Computed values

mBJ predicts that TiSi4C5 [R3m] (+1% biaxial strain in the (0001) plane) has a conduction-band effective mass of 0.79 m0.
GGA-PBE predicts that alpha-sodium aluminum dioxide (ε$_{biax}$ = -2.4% in the (0001) plane) has a conduction-band effective mass of 0.40 m0.
GGA-PBEsol gives ScYAl2O6 [P-3m1] a conduction-band effective mass of 0.42 m0.
r²SCAN predicts that trigonal GeSi$_5$C$_6$ [P3m1] has a conduction-band effective mass of 0.45 m0.
GGA-PBE predicts that orthorhombic HfGe$_2$SiO$_8$ [Cmmm] (uniaxial strain ε = +2.4% along [010]) has a conduction-band effective mass of 0.33 m0.
LDA predicts that monoclinic Ga$_4$Al$_3$As$_7$ [Cm] (ε$_{biax}$ = -2.4% in the (100) plane) has a conduction-band effective mass of 0.33 m0.
GGA-PBEsol gives InScN2 [P3m1] a conduction-band effective mass of 0.21 m0.
r²SCAN gives Na4HgSb2 [R-3m] (remark: doubtful) a conduction-band effective mass of 0.20 m0.